First-principles data

At the r2SCAN meta-GGA level, AlCo₂Gd₆ (No. 71) shows a bulk modulus of 48 GPa.
At the r2SCAN meta-GGA level, La2Ni2Ge2C (C2/m) shows a bulk modulus of 81 GPa.
At the r2SCAN meta-GGA level, Ta5Ga2Sn (I4/mcm) shows a bulk modulus of 195 GPa.
Experiment gives Cu2O (Pn-3m) a bulk modulus of 111.96 GPa (298 K, adiabatic). At the r2SCAN meta-GGA level, Cu₂O (No. 74) shows a bulk modulus of 58 GPa.